First-principles data

mBJ predicts that TlGaPAs [Pmm2, no. 25] has a computed smallest valence-to-conduction band gap at the same k-point of 0.243 eV. revPBE predicts that CuIn [R-3m, no. 166] (remark: doubtful: it includes the strain energy of another functional's geometry) has a ΔEf of 0.2 eV/atom.